First-principles data

We ran SevenNet-0 (machine-learned potential) on TaTi₂Nb₁₂ intermetallic (space group I4/m) and found that its C44 is 3.51 GPa, its maximum zone-centre vibrational frequency of the computational cell is 158.7 cm⁻¹, its ΔE_mix vs. I4/m TiNb₄ and I4/m TaNb₄ is 2.175 meV/atom, its VRH Poisson's ratio is 0.476, its v_L (polycrystal) is 4.549 km/s and its speed of sound (shear waves, polycrystal) is 0.973 km/s.
We ran PBEsol+U on the (010) surface of Sc2MnNiO6 (space group P21/c) (10.7 Å film) (remark: not the ground state) and found that its magnetic moment per atom is 0.50 μ_B/atom.
We ran r²SCAN+SOC on Zr substituting for Hf in HfNiAuAl (space group P-3m1) (1 in 8) and found that its N(E) within ~0.4 eV of E_F is 0.415 states/eV per atom.
When a neutral Zn-on-Ti antisite (11-fold site) in titanium zinc telluride (Ti₆ZnTe₂) (space group P-62m) (periodic cell with 27 atoms) is calculated with TPSS, the N(E) within ~0.4 eV of E_F is 0.840 states/eV per atom.
When the (1 0 0) surface plane of Ru₄Ir₅ intermetallic (space group I4/mmm) (8.1-Å-thick slab) is calculated with DFT (PBEsol), the surface formation energy is 3.47 J m⁻².
When N substituting for S (site 5 of 5) in Cd8S5Te3 (space group Cm) (1 in 10) is calculated with r²SCAN+rVV10, the ΔE_sub is 3.70 eV.
When barium magnesium silicide (BaMgSi) (space group Pnma) is calculated with LAK (remark: doubtful: it includes the strain energy of another functional's geometry), the formation enthalpy is -0.33 eV per atom.
When S replacing Te in AuSbTe (space group C2/c) (site fraction 1/12) is calculated with r2SCAN meta-GGA, the a is 11.96 Å, the unit-cell edge length b is 4.776 Å, the lattice parameter c is 12.49 Å, the mean dopant-site bond length (CN = 6) is 3.130 Å and the change in average atomic volume is -0.970 %.
We ran HSE06 hybrid DFT on a neutral N interstitial in Ta2Ge (space group I4/mcm) (24-atom cell, Ta-rich) (remark: doubtful: it includes the strain energy of another functional's geometry) and found that its formation energy is -0.23 eV.
We ran HSE06 hybrid DFT on gold gallium selenide (AuGaSe₂) (space group P4₂/m) and found that its calculated VBM–CBM gap is 3.37 eV.
When Li replacing Ca in calcium iron lead oxide (Ca₂FePbO₆) (space group P2₁/c) (site fraction 1/8) is calculated with DFT (PBEsol) (remark: not the ground state; doubtful: the moment doesn't fit the electron count, so bands are partly filled on this k-mesh), the N(E) within ~0.4 eV of E_F is 0.321 states/eV per atom, the electron spin polarization in an energy window around E_F is -55.57 %, the M_tot per cell is 10.01 μ_B and the maximum atom-resolved spin moment is 2.071 μ_B.
When Nb₂Ga intermetallic (space group I4/mmm) is calculated with LAK, the calculated VBM–CBM gap is 0.00 eV.
When Mo₂ReS₅Te (space group Cm) is calculated with HSE06+D3(BJ), the calculated VBM–CBM gap is 0.00 eV.
When Cs₂Na₂Tl₂BiSb (space group Pm) is calculated with r2SCAN meta-GGA (remark: doubtful: the result may have an error that comes from the set-up or the analysis), the m_e* is 0.31 m_0.
When the (1 1 0) surface plane of V₂Al₃ intermetallic (space group P4₁32) (9.4-Å-thick slab) is calculated with PET-OMat-S (machine-learned potential), the surface formation energy is 1.96 J m⁻².
When a K₄NaAt₅(11-20) slab (space group R-3m) (10.0-Å-thick slab) is calculated with HSE06 hybrid DFT, the calculated VBM–CBM gap is 3.61 eV.